ordered AlP0.5As0.5 (#160), Al(P)^0 (site 2 of 4), 48 atoms per supercell, pure elements as reference by SevenNet-0 (machine-learned potential) -> E_f 2.73 eV
In3Al2N2P3 (Imm2) by r2SCAN+rVV10 -> mean atomic volume 18.8 Å^3/atom
SrYO (#12) by DFT-PBEsol -> ΔE_f -1.95 eV/atom
A15 W, Lu(W) (12-fold site), 1 of 32 replaced by HISS -> DOS near E_F (about ±0.4 eV) 0.372 states/eV per atom